DFT results

With r2SCAN+rVV10, we obtain for Tl5CrSe4 (space group C2/m, No. 12) a magnetization M of 0.00 μB per atom. Calculations on Sr2Ni3AgSb4 (space group P-4m2) with DFT (r2SCAN) yield an enthalpy of formation of -0.55 eV/atom. Calculations on Fr2PuF6 (space group P-3m1, No. 164) with DFT (r2SCAN) yield a magnetization M of 0.44 μB per atom. Calculations on AgInGa4Te8 (space group C2, No. 5) with r2SCAN+SOC yield a valence-band spin-orbit splitting Δ_SO of 0.56 eV, a SOC-induced valence-band spin splitting of 0.00 meV, a coefficient α of the SOC-induced valence-band spin splitting of 0.16 eV Å, a spin-splitting energy ΔE (CB) of 8 meV and a spin-splitting parameter α of the conduction band of 0.55 eV Å. With r2SCAN+rVV10, we obtain for Ba2MnSe3 (space group Pnma, No. 62) a mean Ba Bader volume of 27.5 Å³, a mean Mn Bader volume of 14.8 Å³ and a mean Se Bader volume of 36.8 Å³. With r2SCAN+rVV10, we obtain for simple cubic bismuth (remark: metallic, and in good metals electrons carry most of the heat) a Pugh's ratio B/G of 2.65, a speed of longitudinal sound waves of 2.81 km s⁻¹, a sound velocity v_T (shear mode) of 1.41 km s⁻¹, a mean acoustic wave velocity of 1.58 km s⁻¹, a Debye characteristic temperature of 146 K and a κ_L,min of 0.30 W m-1 K-1. Experiment gives Bi (R-3m) a longitudinal speed of sound of 2.18 km/s (bulk (plate) velocity), a transverse speed of sound of 1.1 km/s (polycrystal, 293 K) and a Debye temperature of 119 K (0 K). With DFT (r2SCAN), we obtain for BaPdPtGa5 (space group Imm2, No. 44) an unscreened intraband plasma energy of 4.81 eV, a lowest principal unscreened plasma frequency of 3.95 eV, a lowest plasmon excitation energy of 12.64 eV, a LSPR quality factor −ε′/ε″ (λ = 633 nm) of 0.49, a solar absorptance at zero transmittance of 35 % and a fraction of daylight transmitted by a 10-nm-thick film of 25 %. Calculations on FeCoP (space group P4/nmm, No. 129) with DFT (r2SCAN) yield a PDOS(E_F) of iron 3d orbitals per eV per atom of Fe of 0.59, a PDOS(E_F) of cobalt 3d orbitals per eV per atom of Co of 0.36 and a PDOS(E_F) of phosphorus 3p orbitals per eV per atom of P of 0.093. With DFT (r2SCAN), we obtain for BaRh4Se8 (space group C2/m, No. 12) an average Ba Bader charge of 1.44 e, an average Rh Bader charge of 0.34 e and an average Se Bader charge of -0.35 e. With r2SCAN+U, we obtain for Ca2CrF6 (space group P2_1/c, No. 14) a V/N of 16.3 Å^3/atom. With DFT (r2SCAN), we obtain for SmPtAl (space group Pnma, No. 62) (remark: 4f levels left out) a computed band gap in the presence of spin-orbit coupling of 0.00 eV. With DFT (r2SCAN), we obtain for BaPdAgGe2 (space group I-4m2, No. 119) a reflectance (λ = 450 nm) of 40 %, a reflectance (λ = 550 nm) of 41 %, a reflectance (λ = 633 nm) of 52 % and a reflectance (λ = 650 nm) of 53 %. Calculations on LaW9O28 (space group P6mm, No. 183) with r2SCAN+U yield a W–O nearest-neighbor distance of 1.73 Å and a La–O nearest-neighbor distance of 2.04 Å. With r2SCAN+rVV10, we obtain for MgIn4GeSe8 (space group R3m, No. 160) a mean Mg Bader volume of 7.1 Å³, a mean In Bader volume of 18.1 Å³, a mean Ge Bader volume of 17.0 Å³ and a mean Se Bader volume of 33.5 Å³. Calculations on PdSi64 (space group P-43m, No. 215) with hybrid DFT (HSE06) yield a computed band gap in the presence of spin-orbit coupling of 1.10 eV. Calculations on EuBiW2O9 (space group Pnma, No. 62) with hybrid DFT (HSE06) yield a computed VBM–CBM gap of 2.78 eV.